formula  space group  system  functional  remark  result
MnPt2Ti  P4/mmm  -  DFT-PBEsol  -  density 14.41 g/cm³; mean distance to the nearest neighbour 2.709 Å; lattice constant a 3.869 Å; lattice constant c 3.793 Å; mean distance from the Ti site to its 12 nearest neighbours 2.718 Å
ordered SnSe0.5Te0.5  Pmn21  -  r2SCAN+rVV10  -  formation energy -0.4 eV per atom
Sr2Fe2OSe2F2  I4/mmm  spins alternating (101) planes  BEEF-vdW  -  largest spin moment on one atom 3.201 μB
Be6CdHgTe8  F-43m  -  r2SCAN-L  -  calculated band gap 1.4 eV
Co8W  I4/mmm  -  DFT-r2SCAN  -  bulk modulus 170 GPa
MoNiRuW  Pmm2  +0.8% uniaxial strain along [010]  rSCAN  -  density of states within about 0.2 eV of the Fermi level 0.935 states/eV per atom; mean Fermi velocity 3.585 10⁵ m/s
dialuminum trisulfide (Al2S3)  I41md  -  PET-OMAD-S (machine-learned potential)  -  elastic constant C44 21.65 GPa; Poisson's ratio (Hill average) 0.221; longitudinal speed of sound in a polycrystal 5.282 km/s; transverse speed of sound in a polycrystal 3.162 km/s; elastic Debye temperature 363.1 K
C4H12I2CuN20  P4nc  -  DFT (LDA)  -  net magnetic moment 0.0 μB per atom
platinum disulphide (PtS2)  R-3m  -  DD-r2SCANH  -  calculated smallest direct gap 2.198 eV
CsKCu2C4  P4/mmm  on the lattice of KRbCu2C4  DFT-PBEsol  -  onset of strong absorption (10 per μm) 2.179 eV; reflectance at 589 nm 18.91 %; refractive index at 589 nm 2.462; extinction coefficient at 589 nm 0.398; refractive index at 193 nm 1.690; extinction coefficient at 193 nm 0.399
AsBi2S6SbSe2  P1  -  DFT-r2SCAN  doubtful  hole mass (harmonic mean over directions) 1.514 m_e
Cs2Cu2Te4Zr  P2  C222 order with 50% unlike pairs  DFT-PBEsol  doubtful: it relaxed to a cell whose proportions differ from the given one's by over 8%  energy relative to the C222 order with 100% unlike pairs 63.70 meV/atom